Calculated properties

Sb3Te2 (R-3m) was studied in r²SCAN+rVV10, where its shear modulus G equals 5 GPa and its elastic modulus (E) equals 15 GPa.
Within hybrid DFT (HSE06), MgPt3O6 (Cmmm) is found to have a formation enthalpy of -1.00 eV per atom.
O25PTa9 (I-4) was studied in hybrid DFT (HSE06), where its calculated energy band gap equals 4.35 eV.
HfZrSeS5 (Pm) was studied in r²SCAN+rVV10, where its density equals 4.96 g/cm3, its energy above the convex hull of competing phases equals 10 meV/atom and its atomization energy per atom equals 5.23 eV per atom.
Sr3Si2As4 (C2/c) was studied in r²SCAN+rVV10, where its density equals 4.27 g/cm3, its energy above the convex hull of competing phases equals -55 meV/atom and its atomization energy per atom equals 4.09 eV per atom.
Within DFT (r2SCAN), the Pu-Zn-Ga compound Pu2ZnGa3 (P6_3/mmc) is found to have a density of 10.94 g/cm3, an energy above the convex hull of competing phases of 18 meV/atom, an atomization energy per atom of 3.23 eV per atom and a DOS at E_F of 0.79 per eV per atom.
NaBa6 (P-1) was studied in DFT (r2SCAN), where its V/N equals 63.6 A^3/atom.
barium copper indium fluoride (BaCuInF7) (C2/c) was studied in DFT (r2SCAN) (remark: the magnetic order is undecided), where its site magnetic moment (max.) equals 0.76 μB and its magnetisation μ_0M equals 0.08 T.
Within hybrid DFT (HSE06), InAl2As3 (Cc) is found to have a p-type Fermi surface complexity factor calculated with the HSE06 hybrid functional of 1.6, a HSE06 hole effective mass along the lightest direction of 0.47 m0, a maximum effective mass of holes over all directions with the HSE06 hybrid functional of 0.60 m0, a minimum same-k energy spacing between the topmost valence band and the next near the valence band maximum in HSE06 of 0.01 eV, an assured N_v*K* for holes (HSE06) of 1.6 and an assured hole density-of-states effective mass (HSE06) of 0.73 m0.
LaAgF4 (P-6) was studied in HSEsol, where its V/N equals 14.3 A^3/atom.
Within DFT-PBEsol, AlCuSeTe (Cc) (temperature: 300) is found to have a c-axis lattice thermal conductivity at 300 K (BTE, PBEsol) of 7.45 W/(m·K).
Within Boltzmann equation in r²SCAN, calcium zirconium sulfide (Ca6ZrS8) (Fm-3m) is found to have a r2SCAN Boltzmann-transport lattice thermal conductivity anisotropy (highest/lowest direction) at 300 K of 1.00, a r2SCAN BTE phonon thermal conductivity κ_ph in the direction of poorest heat conduction at 300 K of 5.92 W/(m·K), a mean fractional phonon linewidth ⟨Γ/ω⟩ at T = 300 K from r²SCAN of 1.0 % and a BTE-calculated mean phonon thermal conductivity κ_ph at 300 K using the r²SCAN functional of 5.92 W/(m·K).
Within r²SCAN, for the best-conducting or the mean polarisation, Cr3Si-type Mo3Si (remark: above a zero of ε1 at 1.37 eV that is too damped to count) is found to have a lowest plasmon energy for the electric field along the most conductive direction or averaged over directions of 22.08 eV.
The (332) surface of Ta4Nb4Ru (I4/mmm) was studied in r²SCAN+rVV10, where its surface formation energy equals 3.13 J m-2.
HgGa4As4S (R3m) was studied in DFT (r2SCAN), where its BTE-calculated LTC along the a axis at 300 K using r2SCAN equals 8.05 W/(m·K), its lattice thermal conductivity along the b axis at 300 K (BTE, r2SCAN) equals 8.05 W/(m·K), its c-axis lattice thermal conductivity at 300 K from the Boltzmann transport equation with r2SCAN equals 1.90 W/(m·K), its phonon mean free path at 50% cumulative lattice thermal conductivity at 300 K (BTE, r2SCAN) equals 26.2 nm, its mean κ_lat at 300 K with no phonon–isotope scattering (r2SCAN phonon BTE) equals 6.08 W/(m·K) and its τ_4ph⁻¹/τ_tot⁻¹ for heat-carrying modes (r2SCAN-BTE, T = 300 K) equals 19.0 %.
palladium selenide (Pd7Se4) (P2_12_12) was studied in DFT (r2SCAN), where its phonon-limited electrical resistivity at 300 K in the lowest-resistivity direction equals 70.64 uOhm cm.
Within DFT (r2SCAN), Ho2CdH2 (I4/mmm) (remark: 4f levels left out) is found to have a calculated energy band gap of 0.00 eV.
AlAsGe (R3m) was studied in DFT (r2SCAN), where its BTE-calculated LTC along the a axis at 300 K using r2SCAN equals 53.39 W/(m·K), its lattice thermal conductivity along the b axis at 300 K (BTE, r2SCAN) equals 53.39 W/(m·K), its c-axis lattice thermal conductivity at 300 K from the Boltzmann transport equation with r2SCAN equals 32.42 W/(m·K), its phonon mean free path at 50% cumulative lattice thermal conductivity at 300 K (BTE, r2SCAN) equals 212.3 nm, its mean κ_lat at 300 K with no phonon–isotope scattering (r2SCAN phonon BTE) equals 49.64 W/(m·K) and its τ_4ph⁻¹/τ_tot⁻¹ for heat-carrying modes (r2SCAN-BTE, T = 300 K) equals 10.2 %.
hafnium copper germanide (Hf2CuGe2) (P4/mbm) was studied in DFT (r2SCAN), where its magnetic moment per atom equals 0.00 μB per atom.
Within r²SCAN+rVV10, lanthanum aluminum germanide (La2AlGe2) (C2/c) is found to have a magnetic moment per atom of 0.13 μB per atom.
the Zr-Nb-Pt compound ZrNbPt6 (P4/mmm) was studied in DFT (r2SCAN), where its calculated energy band gap equals 0.00 eV.
Within DFT (r2SCAN), Ga3SiCN3 (Pm) is found to have a compression modulus of 205 GPa.
Within DFT (r2SCAN), copper magnesium gallium selenide (CuMg2GaSe4) (I-4) (temperature: 300, grain: 20) is found to have a lattice contribution to the thermal conductivity at 300 K, maximized over direction (Boltzmann equation, r2SCAN functional) of 6.50 W/(m·K), a mean κ_lat at 300 K with no phonon–isotope scattering (r2SCAN phonon BTE) of 6.60 W/(m·K), a τ_4ph⁻¹/τ_tot⁻¹ for heat-carrying modes (r2SCAN-BTE, T = 300 K) of 16.0 %, a phonon mean free path at 50% cumulative lattice thermal conductivity at 300 K (BTE, r2SCAN) of 125.5 nm, a BTE-calculated LTC along the a axis at 300 K using r2SCAN of 6.50 W/(m·K) and a lattice thermal conductivity along the b axis at 300 K (BTE, r2SCAN) of 6.50 W/(m·K).
Within DFT (r2SCAN), the (001) surface of Cu2MgSiS4 (I-42m) is found to have an E_vac − E_VBM of 5.09 eV.
neodymium tungsten selenide (NdW6Se8) (R-3) was studied in r²SCAN+rVV10, where its density equals 10.04 g/cm3, its energy above the convex hull of competing phases equals 158 meV/atom and its DOS at E_F equals 0.47 per eV per atom.
Within hybrid DFT (HSE06), titanium tin oxide (Ti9SnO20) (C2/m) is found to have a magnetic moment per atom of 0.00 μB per atom.
Within DFT (r2SCAN), LiMgGe (Pmmn) is found to have a V/N of 17.4 A^3/atom.
Within DFT (r2SCAN), niobium nickel arsenide (NbNiAs) (Pnma) is found to have a middle principal plasma frequency normalised by the highest of 0.99, a flat-surface solar absorptance of 45 %, a luminous transmittance in daylight (10 nm film) of 23 %, a quasi-static Q_LSPR (−ε_1/ε_2) at 633 nm of 0.00, a reflectance at 633 nm of 51 % and a polarization contrast in reflectance at 633 nm of 3 points.
The (131) surface of lanthanum silver silicide (LaAg4Si2) (Cmmm) was studied in DFT (r2SCAN), where its surface formation energy equals 0.99 J m-2.
BrInTe (P2_1/c) was studied in r²SCAN+rVV10, where its magnetic moment per atom equals 0.00 μB per atom.
Li2Pd2Si (I4/mmm) was studied in r²SCAN+rVV10, where its magnetic moment per atom equals 0.00 μB per atom.
radium tantalum oxide (Ra2Ta5O9) (P4/mmm) was studied in DFT (r2SCAN), where its calculated energy band gap equals 0.00 eV.